Formula; Space group; Case; Method; Remark; Result
Fe₂NiTe₂; -; vanadium incorporated on the Fe sublattice in a sheet, 1/8 substitution; DFT (r2SCAN); doubtful; "D(E) averaged from about 0.4 eV below to about 0.4 eV above E_F 0.563 states/eV per atom; spin polarisation of the electronic states near the Fermi level -36.93 %; total spin moment m_s of the cell 22.76 Bohr magnetons; largest on-site spin moment 3.148 Bohr magnetons"
YScRhNi; F4̄3m, cubic; -; r2SCAN+SOC; -; D(E) averaged from about 0.4 eV below to about 0.4 eV above E_F 0.595 states/eV per atom